Computed values

When the H-transfer step from adsorbed CH$_{3}$CHOH to the Rh(111) surface, CH$_{3}$CHOH* → CH$_{3}$CHO* + H* is calculated with harmonic transition-state theory on RPBE//rev-vdW-DF2, the log10 of the forward rate constant in s⁻¹ (200 °C) is 6.8, the log10 of the forward rate constant in s⁻¹ (300 °C) is 7.9, the log10 of the forward rate constant in s⁻¹ (400 °C) is 8.7 and the log10 of the backward rate constant in s⁻¹ (300 °C, per site at unit coverages) is 5.9.
When a Hf atom (bonded to 6 O at 2.00 to 2.18 Å; 2.5 Å from the defect's centre; 1.6 Å into the monoclinic HfO2 from the interface) at an O vacancy (charge 0; 0.2 Å into the monoclinic HfO2 from the interface) in a stack of m-HfO$_{2}$(001) on a-SiO$_{2}$ is calculated with PBEsol ΔSCF on HSE06 geometries (remark: atoms' shifts narrowly missed their lab check; one small model of the interface; the frozen core made Hf's shifts 21% too large in test molecules), the core-level Hf 4f binding-energy shift (relative to the same atom without the defect) is -0.32 eV, the initial-state part of the Hf 4f shift (relative to the same atom without the defect) is -0.33 eV and the final-state (screening) part of the Hf 4f shift (relative to the same atom without the defect) is 0.01 eV.
We ran r2SCAN + one-dimensional multiphonon theory with HSE06 coupling on a substitutional tungsten impurity at the tin site ($\mathrm{W_{Sn}}$) in rutile SnO$_{2}$ (net spin 0 μB at charge +2 and 1 μB at charge +1) (remark: other routes probably dominate; such values missed their lab check badly, and real capture can be far faster) and found that its direct multiphonon capture cross-section at 300 K (hole capture at charge +1) is 1.1e-21 cm².
We ran harmonic transition-state theory on optB88-vdW//rev-vdW-DF2 on the reaction CH2* + O* → CH* + OH* on Mo(321) (remark: the same calculation in rev-vdW-DF2 missed its lab check on barriers) and found that its log10 of the forward rate constant in s⁻¹ (200 °C, per site at unit coverages) is 2.8, its log10 of the forward rate constant in s⁻¹ (300 °C, per site at unit coverages) is 4.5, its log10 of the forward rate constant in s⁻¹ (400 °C, per site at unit coverages) is 5.7 and its log10 of the backward rate constant in s⁻¹ (300 °C, per site at unit coverages) is 5.6.
When a C atom (bonded to 2 H, C and I) of intact adsorbed EtI on bare Cu(111) (coverage 1.14 per nm²) is calculated with r2SCAN on r2SCAN+rVV10 geometries, the Bader charge of C (ground state) is -0.14 e, the Bader charge of C (with the core hole, counting its charge) is -1.11 e and the adsorbate's gain of Bader electrons with the core hole (which overstates the charge transfer) is 0.96.
We ran r2SCAN+rVV10//rev-vdW-DF2 on the reaction 2 Al(CH3CH(CH2)CH3)3(g) + 1/2 [RhCl(CO)2]2(g) → RhAl(s) + Al(CH3CH(CH2)CH3)2Cl(g) + 4 CH3C(CH2)CH3(g) + 2 CO(g) + 2 H2(g) (remark: this method missed its lab check, putting depositions too far uphill) and found that its electronic reaction energy is 1.33 eV, its reaction free energy with each gas at 1 bar (200 °C) is -3.89 eV, its reaction free energy with each gas at 1 bar (300 °C) is -4.83 eV and its reaction free energy with each gas at 1 bar (400 °C) is -5.77 eV.
We ran transition-state theory on rev-vdW-DF2//r2SCAN+rVV10 on the reaction Ru(tmm)(CO)3 → Ru(tmm)(CO)2* + CO (Ru(tmm)(CO)3 = tricarbonyl(trimethylenemethane)ruthenium) on β-Si$_{3}$N$_{4}$(0001) surface with OH and NH densities of 6.0 and 6.0 nm⁻², respectively (1.50 nm² cell, gas at 10 Pa) (remark: this method missed its lab check on sticking probabilities; the slab has a lower form; with estimated vibrations) and found that its log10 of the net rate per site in s⁻¹, ignoring competing reactions (150 °C) is -15.4, its log10 of the net rate per site in s⁻¹, ignoring competing reactions (250 °C) is -12.5, its log10 of the net rate per site in s⁻¹, ignoring competing reactions (350 °C) is -10.5 and its log10 of the net rate per site in s⁻¹, ignoring competing reactions (450 °C) is -9.0.
When a pair made of an interstitial oxygen atom and an interstitial oxygen atom ($\mathrm{O_{i}}$–$\mathrm{O_{i}}$) in diamond-cubic Ge (at the measured lattice, charge 0, Cs symmetry, local vibrational mode: the 3rd highest of 4, shared by the defect's O and O) is calculated with DFT-r2SCAN, the harmonic wavenumber is 543 cm-1, the harmonic wavenumber (64-site cell, one k-point) is 549 cm-1 and the harmonic wavenumber (¹⁸O in place of ¹⁶O at both of the defect's O) is 520 cm-1.
We ran PBEsol (partly with r2SCAN force constants) + T-matrix and Boltzmann transport on a substitutional arsenic impurity at the phosphorus site ($\mathrm{As_{P}}$) in zinc-blende BP (space group F$\bar{4}$3m, #216) (neutral, 1e20 defects/cm³) (remark: the same calculation in r2SCAN missed its lab check) and found that its reduction of the lattice thermal conductivity at 300 K is 59 % and its added thermal resistivity at 300 K is 2.9 m K/kW.
When fluorine interstitial (F_i) in a-In-Ga-Zn-O with In:Ga:Zn = 4:2:3 (at a site where it rests at charge -1 as a fluoride ion, with F bonded to Zn at 2.00 Å, In at 2.24 Å, In at 2.25 Å, Fermi level at the conduction band minimum, against ½F2) is calculated with HSE06 (relaxed in HSE06) (remark: a learned potential made the glass; not checked against measurements; one site in one model), the formation energy (charge -1) is -2.83 eV.
We ran DD-RSH-CAM on a substitutional cobalt impurity at the aluminum site ($\mathrm{Co_{Al}}$) in ordered Sc$_{0.125}$Al$_{0.875}$N (space group Cm, #8) (an ordered alloy, on the 2a site with 4 N neighbours at a mean 1.91 Å) and found that its distance from the Co atom to its nearest neighbour, N (charge +4) is 1.82 Å, its displacement of the Co atom from the lattice site (charge +4) is 0.81 Å, its distance from the Co atom to its nearest neighbour, N (charge +1) is 1.89 Å, its displacement of the Co atom from the lattice site (charge +1) is 0.51 Å, its distance from the Co atom to its nearest neighbour, N (charge 0) is 1.92 Å and its displacement of the Co atom from the lattice site (charge 0) is 0.02 Å.
We ran harmonic transition-state theory on rev-vdW-DF2 on the formation of SiHCl$_{2}$* and an adsorbed hydrogen atom from SiH$_{2}$Cl$_{2}$* on silicon-terminated C49-type TiSi$_{2}$(021) (Miller indices for a < c < b) (remark: this method missed its lab check on barriers; no saddle was found on the path) and found that its log10 of the forward rate constant in s⁻¹ (200 °C) is 12.2, its log10 of the forward rate constant in s⁻¹ (300 °C) is 12.4, its log10 of the forward rate constant in s⁻¹ (400 °C) is 12.4, its log10 of the backward rate constant in s⁻¹ (300 °C, per site at unit coverages) is 4.2 and its log10 of the reaction probability per collision from the gas (300 °C) is -0.9.